optB88-vdW gives neutral interstitial Hf (Hf_i) in orthorhombic TlCuHfSe3 (#63) (pure-element reservoirs, 36-atom supercell) (remark: doubtful: it includes the strain energy of another functional's geometry) a ΔEf of 2.07 eV. r2SCAN meta-GGA gives neutral antisite Cu on the La sublattice (Cu_La) (20-fold site) in monoclinic La3Ir7Cu2 (#12) (36 atoms per supercell) a N(E) within ~0.4 eV of EF of 0.731 states/eV per atom. DFT (PBEsol) gives the (101) surface of LiBiF4 (I41/a) (4.8 Å film) a VBM depth below vacuum of 7.19 eV. HSE06 hybrid DFT predicts that cubic BaBi3 (#221) (remark: doubtful) has an average band velocity magnitude at EF of 7.992 10⁵ m/s.